r²SCAN predicts that cleavage through a sheet of interstitial H in the (111) plane of Cu (Fm-3m) (9.04 H per nm² or 1 per 2 primitive cells of the plane, neutral cell, cut between atomic planes 2.06 Å apart) has a change in the relaxed work of separation per H atom (its segregation energy from the crystal to the new surface, negative if it embrittles) of -0.75 eV and a relative change in the relaxed work of separation (from the pure crystal's) of -34.8 %.
r2SCAN+rVV10 on rescaled PBEsol geometries gives cleavage through a sheet of interstitial H in the (0001) plane of Co (P63/mmc) (4.78 H per nm² or 1 per 4 primitive cells of the plane, neutral cell, cut between atomic planes 1.98 Å apart) a change in the relaxed work of separation per H atom (its segregation energy from the crystal to the new surface, negative if it embrittles) of -0.67 eV and a relative change in the relaxed work of separation (from the pure crystal's) of -10.1 %.